First-principles data

| crystal | theory | energy relative to the initial configuration [eV] |
|---|---|---|
| Si: silicon with 2 Na and 1 H added, and 1 Si removed, in charge state −1, structure cd41a6 | r²SCAN | 0.30 |